Crystal & Space group & Functional & Remark & B$_{0}$ [GPa] \\
\hline
ZnTi$_{3}$N$_{2}$ & P6$_{3}$/mmc & PET-MAD-S 1.6 (machine-learned potential) & - & 161 \\
AlNi$_{2}$Mg & P4/mmm & MACE-MPA-0 (machine-learned potential) & - & 112 \\
LiRbTeI$_{6}$ & P312 & PET-MAD-S 1.6 (machine-learned potential) & - & 11 \\
CaBO$_{3}$ & P1 & MACE-MPA-0 (machine-learned potential) & - & 59 \\
SrCuGe2Si & I4mm & PBEsol & - & 79 \\
BiMn$_{3}$I$_{3}$ & Pm & r2SCAN & not the ground state; doubtful: it relaxed to a cell whose proportions differ from the given one's by over 8% & 14 \\
GaAl3N3P & Amm2 & PBEsol & - & 150 \\
BiAuCaBa & F-43m & PBEsol & - & 41 \\
CsAg3Br4 & Pm-3m & PET-OMAD-S (machine-learned potential) & - & 28 \\
MgSc3Cu2 & P4/mmm & HSE06 & - & 68 \\
Al$_{8}$Pt$_{3}$Cu & Pm-3m & MACE-MPA-0 (machine-learned potential) & - & 114 \\
Ag$_{2}$Na$_{4}$Rb$_{2}$SO$_{3}$ & Pm & HSE06 & - & 29 \\